r2SCAN+rVV10 gives tetragonal ditellurium iodide in No. 129 a density of 5.67 g/cm³, an energy above competing phases of 62 meV/atom, a cohesive energy of 2.16 eV/atom and a states at Fermi level of 0.26 per eV per atom. Experimentally, Te2I (Pnma) has a density of 5.86 g/cm³ (single crystal, observed density, direct density measurement).